Simulation summary

RbCsSF6 (space group P3m1) / PET-MAD-S 1.6 (machine-learned potential) / minimum optical phonon frequency ω_min at the Γ point (imaginary modes negative) 69.44 1/cm
RuTa3 (space group Immm) / PET-OMat-S (machine-learned potential) / minimum optical phonon frequency ω_min at the Γ point (imaginary modes negative) 123.4 1/cm
BeZnTe2 (space group Pmn21), -1.2% uniaxial strain along [001] / DFT-r2SCAN / minimum optical phonon frequency ω_min at the Γ point (imaginary modes negative) 55.72 1/cm / orientationally averaged electronic relative permittivity ε_r,∞ 7.369 / isotropically averaged refractive index n(λ → ∞) 2.715
CdK2F6 (space group Fm-3m) / DFT (LDA) / minimum optical phonon frequency ω_min at the Γ point (imaginary modes negative) 71.43 1/cm
BeAl2SiN4 (space group I-42m) / SevenNet-0 (machine-learned potential) / minimum optical phonon frequency ω_min at the Γ point (imaginary modes negative) 344.8 1/cm
NiTiGe (space group Pnma), uniaxially strained by +2% along [010] / vdW-DF2 / minimum optical phonon frequency ω_min at the Γ point (imaginary modes negative) 80.55 1/cm
Al2InP2As (space group I-4m2) / MACE-MPA-0 (machine-learned potential) / minimum optical phonon frequency ω_min at the Γ point (imaginary modes negative) 84.75 1/cm
In4O4I3Br (space group Cm) / rVV10 / minimum optical phonon frequency ω_min at the Γ point (imaginary modes negative) -48.73 1/cm
Al2Zn2Sr (space group P4/mmm) / DFT-r2SCAN / minimum optical phonon frequency ω_min at the Γ point (imaginary modes negative) 134.8 1/cm / phonon contribution to the basal-plane electrical resistivity at 300 K 10.29 uOhm cm / phonon-limited electrical resistivity ρ_c at 300 K 14.42 uOhm cm / EPC constant λ 0.317 / electron mean free path at 300 K 13.18 nm
Fe3Mn2 (space group Fmmm), pressure: 6 GPa / PET-OMat-S (machine-learned potential) / minimum optical phonon frequency ω_min at the Γ point (imaginary modes negative) 53.60 1/cm
AlBiPAs (space group P-4m2) / DFT-PBEsol / minimum optical phonon frequency ω_min at the Γ point (imaginary modes negative) -70.09 1/cm
orthorhombic perovskite bismuth indate (space group Pna21) / DFT-r2SCAN / minimum optical phonon frequency ω_min at the Γ point (imaginary modes negative) 62.68 1/cm
Al3InP3As (space group P3m1), lattice fixed to that of InGa3P3As / HISS / minimum optical phonon frequency ω_min at the Γ point (imaginary modes negative) 61.65 1/cm
Ga2ZnSeSTe2 (space group P1), -2% equibiaxial strain in (100) / DFT-PBEsol / minimum optical phonon frequency ω_min at the Γ point (imaginary modes negative) 65.76 1/cm
Ca3MgAg2 (space group P4/mmm) / DFT-HSE06 / minimum optical phonon frequency ω_min at the Γ point (imaginary modes negative) 55.76 1/cm
AgF2H (space group P63/mmc), shear strain of +4.5% between the [1-100] and [0001] directions / r2SCAN+D3(BJ) / minimum optical phonon frequency ω_min at the Γ point (imaginary modes negative) 12.84 1/cm / orientationally averaged electronic relative permittivity ε_r,∞ 2.321 / isotropically averaged refractive index n(λ → ∞) 1.523